Computed values

| Compound | Space group | Case | Method | Remark | Result |
|---|---|---|---|---|---|
| alpha-quartz silica | P3₂21, no. 154 | Agᵢ, spin-polarized, total moment 1 μB at charge state 0 and 0 μB at charge state -1, not the lowest-energy structure but a metastable one at charge state 0 | HISS | one charge is never the lowest (negative U); such barriers missed their lab check, and real ones can be far lower | classical electron capture barrier at charge 0 from the configuration coordinate diagram 1.68 eV; activation barrier for capture of an electron at charge 0, Marcus model 1.88 eV; Marcus barrier for hole capture in charge state -1 2.43 eV |
| [Cu(C₂H₃O₂)(OH)(H₂O)₃] in water | - | square pyramidal, doublet, ligand bound by 1 carboxyl O; ligand, in any protonation state: acetate | ωB97M-V/SMD//B3LYP-D4 with no outer waters | - | energy of the highest occupied molecular orbital -9.985 eV; LUMO eigenvalue (state may have diffuse character) -0.182 eV; gas-to-solution transfer energy (continuum solvent model) -120.5 kJ mol⁻¹; electric dipole moment (μ) 5.92 D |
| a-In–Ga–Zn–O with cation ratio In:Ga:Zn = 5:1:6 | - | In atom (bonded to 4 O; to 5 O without the defect; 2.33 Å from the defect) at an O vacancy holding one H (charge -1; as H on metal; the missing O was bonded to 1 In, 1 Ga and 1 Zn; nearest metals In at 1.7 Å, In at 2.0 Å, In at 2.3 Å, Zn at 2.3 Å and Zn at 3.7 Å) | HSE06 on r2SCAN geometries | such values missed their lab check, which had only other elements; a learned potential made the glass; the structure isn't a minimum in HSE06; metals trap two of the electrons, and in HSE06 such forms are almost never as stable as charge +1 | ¹¹⁵In quadrupolar coupling constant C_Q 229 MHz |
| pristine TiN(100) | - | reaction Mo(MeCp)(CO)2(NO) → O* + C8H7MoNO2* (Mo(MeCp)(CO)2(NO) = dicarbonyl(methylcyclopentadienyl)(nitrosyl)molybdenum) at a full inhibitor layer of acetylacetone (enol) (bound by Hacac → C5H7O2* + ½ H2; 3.4 per nm²), 1.78 nm² supercell | optB88-vdW//r2SCAN+rVV10 | not checked against measurements; a product has no bond to the surface, and might desorb; its electronic state is in doubt | reaction energy to the adsorbed products, relative to the separated reactants -1.19 eV |
| α-Al2O3 | R-3c | N on O's site, neutral, 1 unpaired electron, 1e20 defects/cm³, averaged over directions | HSE06 (partly with r2SCAN force constants) + T-matrix and Boltzmann transport | the same calculation in r2SCAN missed its lab check; leaves out scattering by the defect's spin or reorientation | reduction in lattice thermal conductivity at 300 K 2.6 %; increase in inverse thermal conductivity at 300 K 0.73 m K/kW |
| a-InGaZnO₄ with 6.9 OH/nm² | - | etch step *In + *OH + HF(g) + NH3(g) → *In-F + H2O(g) + NH3(g) (HF turning OH into H2O, with NH3 as the proton's relay, with its F going to In), 1.16 nm² surface cell | r2SCAN+rVV10 | not checked against measurements; a better way to the gas may need less; one patch of a glass that a learned potential made; other bonds change too; the surface is metastable, as it has a lower form | combined desorption energy of the two gas-phase products 1.63 eV |
| Ru(0001)-(2×2) with 0.25 ML of O in hcp sites | - | surface Ru atom (bonded to 9 Ru, and to Cl of the adsorbate; 1.2 Å below the adsorbate-free surface's top heavy atom; one of 4 alike) beside reacted SnCl4 (split into Cl3Sn (on O and Ru) and Cl (on Ru)), 0.99 nm⁻² coverage | PBEsol ΔSCF on r2SCAN+rVV10 geometries | its lab check passed, but had no case like this; other products may be lower | Ru 3d5/2 core-level binding energy relative to E_F (calibrated against one experimental peak) 279.74 eV; binding energy offset of the ruthenium 3d5/2 photoemission peak from the substrate's own peak -0.26 eV |
| 3C-silicon carbide | - | Nb_{C} | r2SCAN with HSE06 band edges + a hydrogenic model with r2SCAN's band mass | less sure for a partly filled d or f shell | trap level E_t − E_v (0/+) 2.19 eV; trap depth E_c − E_t (0/+) 0.04 eV |
| oxidative attack of H₂O₂ on the Si–Si bond of SiH₂(OH)–SiH(SiH₃)₂ (a cluster representing silicon) in water | - | stepwise oxidation mechanism, 3 additional explicit waters, etchant concentration 1 mol/L | LC-ωPBE-D3(BJ)/SMD//B3LYP-D4 | this method missed its lab check; in ωB97M-V/SMD it lies below a neighboring minimum, so is no barrier from that side | relative Gibbs energy of TS1 (Si-O bond forming and H transfer, 25 °C, separated reactants taken as zero) 71.5 kJ mol⁻¹ |
| CF2 adsorbed on bare NiAl(110) | - | coverage 1.08 per nm², intact | r2SCAN+rVV10 | at best metastable, as a reacted form is lower in r2SCAN+rVV10 | energy cost of deforming the surface to its adsorbed geometry 0.27 eV; ΔE_def of the adsorbate 0.01 eV; adsorbate-slab interaction energy, excluding deformation energies -2.16 eV; ΔE_c,nl on adsorption (nonlocal dispersion term) -0.17 eV; change in vibrational zero-point energy (ZPE) due to adsorption 0.07 eV; ω_max of the adsorbate (harmonic) 1174 cm-1 |
| gas-phase dissociation V(vinyl)Cl3 → VCl3 + C2H3 | - | - | ωB97M-V//ωB97X-D3(BJ) | not checked against measurements; unsure, as CCSD(T) disagrees | bond dissociation energy at 0 K 1.97 eV |
| gas-phase reaction CH2CHOH → C2H2 + H2O | - | - | r2SCAN+rVV10//PBE0-D3(BJ) | not checked against measurements | molar reaction enthalpy at 298 K 143.9 kJ mol⁻¹ |
| Ni2Si | Pnma | - | DFT-PBEsol | not checked against measurements | Schottky defect formation energy per formula unit, non-interacting defects 2.93 eV; E_f of an antisite pair at infinite separation 3.24 eV; Ni Frenkel defect formation energy per pair, non-interacting limit 4.21 eV; Si Frenkel defect formation energy per pair, non-interacting limit 5.92 eV |
| CoSi2 | Fm-3m | Sn on Co's site | RPBE on r2SCAN geometries | not checked against measurements | solution energy of Sn relative to bulk Sn and bulk Co 3.82 eV |
| one added water molecule (whole or as two hydroxyls) in amorphous In-Zn oxide (In:Zn = 2:1) | - | at a site beside a void where it rests at charge 0 as two hydroxyls, with O bonded to In at 2.19 Å, In at 2.22 Å, In at 2.29 Å, and O bonded to In at 2.14 Å, In at 2.22 Å, In at 2.50 Å | DD-PBE0 | a learned potential made the glass; not checked against measurements, and a related check on crystals missed; one site in one model | energy of the dissociated state (two OH groups) relative to the molecular state -0.32 eV |
| the reaction CH3OH* + Br* → CH3O* + HBr* on Mo(111) | - | - | rev-vdW-DF2 | - | stretched O-H bond length in the TS geometry (bond breaking) 3.10 Å; H···Br distance in the TS geometry (bond making) 1.45 Å; transition-state imaginary-mode wavenumber with immobile slab atoms, sign dropped 182 cm-1; total net Bader charge of the adsorbed species in the TS geometry -0.56 e; ΔE_ZPE‡ for the forward reaction -0.15 eV |